Calculated properties

formula & system & method & remark & solute binding energy relative to a substitutional site in bulk W, negative if bound [eV] \\
\hline
Ru solute atom at the Σ9 (114) symmetric tilt grain boundary about the [1$\bar{1}$0] axis in body-centred cubic W & solute at the W site with the most free volume, 1 atom per 0.85 nm² & r²SCAN & this method missed its lab check & -0.60 \\